Calculated properties

formula & symmetry & system & method & surface energy γ [J/m²] \\
\hline
MgSn5Te6 & C2/m & (10-1) surface, ending in Te over MgSn5Te4 & r2SCAN+rVV10 & 0.3 \\
Nd₃NaGeS₇ & No. 173 & (101̄0) surface, terminated by S over S and Nd & r²SCAN & 0.7 \\